Formula; Case; Method; Remark; ¹⁷O Fermi contact term [MHz]; ¹⁷O anisotropic HFCC A_aniso (A∥ = A_iso + 2A_aniso) [MHz]; Oxygen-17 quadrupole coupling constant (QCC) [MHz]; ∫(ρ↑ − ρ↓) dV over the atom's Voronoi cell [electrons]
alpha-quartz silicon dioxide; P–H defect pair (P_Si–H_i), charge +1, spin 1/2, about C1 symmetry, nucleus: O with 2 Si at 1.61 to 1.63 Å, 2.85 Å from the atom with the most spin; PBEsol on HSE06 geometries; this charge is never the stable one; -5.30; -2.26; -4.88; 0.020